Calculated properties

* interstitial oxygen in amorphous indium gallium zinc oxide (In:Ga:Zn = 3:1:1), at a site where it rests at charge 0 as a peroxide ion, with O bonded to In at 2.19 Å, In at 2.25 Å, and O bonded to Zn at 2.05 Å, In at 2.23 Å: HSE06 (relaxed in HSE06) (remark: a learned potential made the glass; not checked against measurements, and a related check on crystals missed; one site in one model; includes a lasting rearrangement of the glass) transition level ε(-/2-) measured down from the CBM 1.04 eV, transition level ε(0/2-) measured from the VBM 1.59 eV, transition level ε(-/2-) measured from the VBM 1.19 eV
* SiF3CH3 adsorbed on Si-terminated C49-TiSi2(021) (axes a < c < b): r²SCAN+rVV10//rev-vdW-DF2 (remark: the same calculation in rev-vdW-DF2 missed its lab check on binding energies) harmonic ΔG_ads at 200 °C, 10 Pa 0.83 eV, harmonic ΔG_ads at 300 °C, 10 Pa 1.05 eV, harmonic ΔG_ads at 400 °C, 10 Pa 1.27 eV
* I2 intrinsic stacking fault on (0001) in a random hcp Ti0.833Al0.167 alloy, without segregation: r²SCAN (remark: this method probably overstates the magnetism; rough) increase in separation across the fault, along the fault normal 0.07 Å
* dissociative electron attachment to gas-phase RuF2(CO)2 yielding F⁻ and RuF(CO)2: ωB97M-V//ωB97X-D3(BJ) (remark: not checked against measurements; a ground state's spin is unsure) reaction threshold energy from thermochemistry at 0 K -0.02 eV
* lone sodium adatom on suspended monolayer 1H-MoSe2 with one Mo and three of its coordinating Se atoms missing, cut from the upper surface, where it lands from above, in a periodic sheet of 77 atoms: HSE06+rVV10 on r²SCAN+rVV10 geometries HOMO energy relative to the vacuum level on the atom's side -5.17 eV, LUMO energy referenced to vacuum at the atom-bearing face -4.16 eV
* ThSi2-type YSi2, r2SCAN structure: r²SCAN average Fermi velocity 7.87 ×10⁵ m/s
* GaN(0001), with NH2 on three in four of the top Ga atoms and NH3 on the rest, band of the Ga-N stretch of NH3 bonded to Ga (3 modes per cell), 1.0 nm² cell: rev-vdW-DF2 (remark: not checked against measurements; the slab has an unscreened polarization field) IR intensity per cell with the field normal to the surface 0.7 km/mol
* the reaction cyclo[CH(CH3)CH2CH2CH2CH2CH2]* → cyclo[C(CH3)CH2CH2CH2CH2CH2]* + H* on Mo(110): RPBE//rev-vdW-DF2 transition-state energy relative to the gas-phase reactant 1.69 eV